Calculated properties

Task: estimate the rev-vdW-DF2//r²SCAN+rVV10 result for the etch step (*AsH)(*Br)2GaBr → the surface without it + GaBr3(g) (GaBr3 leaving; once the site has reacted with 3 HBr) on unpassivated GaAs(110) surface (in-plane cell area of 1.35 nm²) (remark: not checked against measurements).
Answer: energy change on reaction to the separated products 1.31 eV